V_O near the a-La₂O₃/a-HfO₂ interface, z = 5.7 Å into a-La₂O₃ (z = 0 at interface 1), bonding neighbors: 4 La
functional: HSE06
remark: one site in one model; a metastable level; the glass itself may hold the carrier; the defect moves or rebonds away from this site; a nearby site is lower; a lower state of another sort isn't counted; not converged with the cell's size; a lower structure may be missing; this method missed its lab check
transition level above valence band of amorphous La2O3 (+2/+1): 4.22 eV
transition level below conduction band of amorphous La2O3 (+2/+1): 0.51 eV
transition level above valence band of amorphous HfO2 (+2/+1): 4.93 eV
transition level below conduction band of amorphous HfO2 (+2/+1): 0.62 eV

oxygen vacancy with incorporated hydrogen near the interface between amorphous La₂O₃ and the amorphous SiO₂ beneath it, within non-crystalline La₂O₃, 0.5 Å from interface no. 1
functional: HSE06
remark: one site in one model; a metastable level; the passivant doesn't stay bonded at the defect; includes a wider rearrangement of the stack; an unsure charge correction; this method missed its lab check
transition level above valence band of amorphous La2O3 (+2/+1): 1.66 eV